According to r²SCAN on HSE06 geometries, iron replacing gallium in monoclinic gallia (charge -1, spin 2, on the Ga site with 6 O at a mean 2.00 Å, about Cs symmetry, nucleus: Ga with 4 O at 1.80 to 1.88 Å, 3.28 Å from the atom with the most spin, mean of 2 alike) (remark: rough, as it's sensitive to the k-mesh; the isotropic part lacks core polarization; in a test radical the isotropic part was over 25% off the all-electron value) has an isotropic hyperfine parameter a(⁶⁹Ga) of 6.82 MHz and a b(⁶⁹Ga) (axial hf term, A∥ = a + 2b) of 0.48 MHz.